Calculations on a Si dangling bond (backed by three Si, a centre of the Pb family) near the interface of Si(001)/SiO₂ interface (0.9 Å into the Si from interface 1, total charge 0, reaction: Si• + H2 → Si-H + H) with r2SCAN+rVV10 (remark: one path at one site in one model; the released atom ends up bonded, not free; the same calculation in HSE06 missed its lab check) yield a relative energy of the initial state (zero: separated neutral dangling bond and H₂ gas molecule) of 0.04 eV and a TS energy referenced to the separated reactants, neutral dangling bond and gas-phase H₂ of 0.53 eV.